First-principles data

| Crystal | Space group | System | Method | Remark | log₁₀(N$_{vac}$/N$_{host}$) for a trapped Cl fraction of 0.5 at T = 100 °C | log₁₀(N$_{vac}$/N$_{host}$) for a trapped Cl fraction of 0.5 at T = 400 °C | log₁₀(N$_{vac}$/N$_{host}$) for a trapped Cl fraction of 0.5 at T = 800 °C |
|---|---|---|---|---|---|---|---|
| ruthenium monosilicide | Pm$\bar{3}$m | Cl trapped at a vacancy of Si | r2SCAN+rVV10 on rescaled r2SCAN geometries | not checked against measurements; the small cell strains the interstitial, raising its energy | -69.9 | -38.8 | -24.5 |
| titanium mononitride | Fm$\bar{3}$m | Cl trapped at a vacancy of Ti | r2SCAN | not checked against measurements; the small cell strains the interstitial, raising its energy | -35.9 | -19.8 | -12.4 |